Computed values

Formula, Symmetry, Method, Theoretical band gap [eV]
CsLaHgS3 (cesium lanthanum mercury sulfide), Cmcm, HSE06 hybrid DFT, 2.96